Simulation summary

At the DFT-r2SCAN level, Au1 Ga2 Sc5 (space group I4/mcm) shows a DOS at the Fermi level (SOC included) of 0.83 per eV per atom.

According to DFT-r2SCAN, Ca2NiIr4P3 (space group P-4m2) has a DOS at the Fermi level (SOC included) of 0.51 per eV per atom and an atomization energy per atom with SOC of 5.25 eV atom⁻¹.

According to r2SCAN+rVV10, I1 O1 Pa1 (space group C2/m) has a DOS at the Fermi level (SOC included) of 0.29 per eV per atom.

At the DFT-r2SCAN level, Ag1 In1 S4 Sb1 (space group Imma) shows a DOS at the Fermi level (SOC included) of 0.41 per eV per atom.